Crystal, Symmetry, System, Method, Remark, Result, expt.
monoclinic ordered In0.125Ga0.75Al0.125N, Pm, +1% (010) biaxial strain, HSE06@PBE, -, calculated energy band gap 2.55 eV, -
InGaSeTe, Ima2, -1.2% biaxial strain in the (001) plane, DFT (PBEsol), -, volume per atom 26.0 Å³ per atom, -
orthorhombic NbTaCN, Amm2, relaxed from Pm, DFT (PBEsol), -, volume per atom 10.7 Å³ per atom, -
trigonal GaIn2Sb3, P3m1, -, B3PW91, "doubtful: the step to a band edge, which was taken from another method's bands, may not hold here", calculated lowest direct bandgap 0.528 eV, -
h-BN, -, "uniaxial strain ∥ [11-20]: +2%, transverse dimensions constant", GFN1-xTB (tight binding), doubtful, direction-averaged hole mass mh (harmonic mean) 1.276 mₑ, -
Ruddlesden–Popper Sr3Ti2O7, I4/mmm, -, r2SCAN+SOC, -, me* 0.64 mₑ, -
monoclinic ordered In0.5Al0.5Sb, Cm, [001] axis strained uniaxially by +2%, MACE-MPA-0 (machine-learned potential), -, E_strain 2.038 meV atom⁻¹; uniaxial tensile stress (negative in compression) 1.007 GPa, -
Ti3Ag, Pm-3m, -2% biaxial strain in the (001) plane, DFT (PBE), doubtful, degree of spin polarisation around EF -12.88 %, -
rhombohedral BiAlPd2Fe4, R3m, -, PET-OMat-S (machine-learned potential), -, lowest Γ-point phonon frequency excluding acoustic modes (imaginary reported as negative) 74.66 1/cm, -
trigonal RuHfN2, P-3m1, -, LAK, -, DOS near EF (about ±0.2 eV) 0.407 states/eV per atom, -
hexagonal GePbC2, P-6m2, -, DFT-LDA, -, stiffness matrix element C33 31.46 GPa; stiffness matrix element C44 13.79 GPa; polycrystalline Poisson's ratio ν (Hill average) 0.276, -
trigonal S, P3121, -, PET-MAD-S 1.6 (machine-learned potential), doubtful: it relaxed to a cell whose proportions differ from the given one's by over 8%, incompressibility 10 GPa, S (Fddd): bulk modulus = 7.61 GPa (298 K)
antifluorite Rb2S, Fm-3m, at 1 GPa, GW (G0W0 from PBE), -, calculated lowest direct bandgap 4.278 eV, -
rhombohedral LuNaS2, R-3m, "+3.6% shear, axes [1-100] and [11-20]", PBEsol+D3, -, calculated energy band gap 1.85 eV, -
H2PbMoO6, R-3, -, WC, -, calculated lowest direct bandgap 1.069 eV, -
orthorhombic BiSnInAg9, Amm2, "uniaxial strain ∥ [100]: +1.5%, transverse dimensions constant", DFT (PBEsol), -, DOS near EF (about ±0.4 eV) 0.291 states/eV per atom; E_strain 1.384 meV atom⁻¹; uniaxial tensile stress (negative in compression) 1.740 GPa, -